According to DFT (r2SCAN), C14 Laves phase LuOs2 has a unscreened plasma energy of free electrons of 4.03 eV, a least unscreened plasma energy over polarisations of 3.31 eV, a lowest plasmon of 16.27 eV, a plasmonic quality −ε1/ε2 at 633 nm of 0.06, a sunlight absorbed by an opaque piece of 37 % and a daylight through a 10 nm film of 15 %.
According to DFT (r2SCAN), CuIrS4 (P21/c) has a field gradient Vzz (Cu) of 2.26 ×10²¹ V/m², a field gradient's asymmetry (Cu) of 0.50, a quadrupole coupling size (Cu) of 12.0 MHz and a highest NQR line (Cu) of 6.25 MHz.